Task: estimate the DD-PBE0 on HSE06 geometries result for Sn(Hf)-O(i) in monoclinic HfO2 (charge +1, spin 1/2, about C1 symmetry, nucleus: O with 3 Hf at 2.03 to 2.11 Å, 4.65 Å from the atom with the most spin).
Answer: a_iso(¹⁷O) -2.94 MHz, A_dip(¹⁷O) (A∥ = A_iso + 2A_dip) -2.59 MHz, oxygen-17 quadrupole coupling constant (QCC) -0.80 MHz and Voronoi atomic spin population ρ 0.014 electrons

Q: What does DD-PBE0 on HSE06 geometries give for Ga on Al's site next to a vacancy of Al in α-Al2O3 (space group R-3c) (charge 0, spin 3/2, about C1 symmetry, nucleus: O with 3 Al at 1.87 to 1.94 Å, 3.23 Å from the atom with the most spin) (remark: a state with opposed spins is lower; the ground state is unsure)?
A: The a_iso(¹⁷O) is -18.2 MHz, the A_dip(¹⁷O) (A∥ = A_iso + 2A_dip) is -42.3 MHz, the oxygen-17 quadrupole coupling constant (QCC) is -13.9 MHz and the Voronoi atomic spin population ρ is 0.819 electrons.